Simulation summary

Ti2V4Co5Ir (space group #44) by hybrid DFT (HSE06) => magnetic moment per atom 0.84 μ_B/atom
Y2CoZn (space group P4/mmm) by HSEsol => magnetic moment per atom 0.18 μ_B/atom
CoNi4 (space group #87), (101) face, 8.8 Å thick by DFT (r2SCAN) => magnetic moment per atom 0.99 μ_B/atom
NiBi2O6 (space group P42/mnm), (001) surface, 19.5 Å film by DFT-PBEsol => magnetic moment per atom 0.09 μ_B/atom
SmCoSb2 (space group #129), (100) face, 6.4 Å thick by DFT-PBEsol => magnetic moment per atom 1.37 μ_B/atom
Fe3CoPt4 (space group P4/mmm), (110) surface, 3.8 Å film by DFT-PBEsol => magnetic moment per atom 1.65 μ_B/atom
Mn2Fe2Co (space group Fmmm) by SOGGA => magnetic moment per atom 1.61 μ_B/atom
Np2Se5 (space group #137), (001) face, 10.3 Å thick by hybrid DFT (HSE06) (remark: doubtful: the k-mesh, or the interpolation on it, may be too coarse) => magnetic moment per atom 0.98 μ_B/atom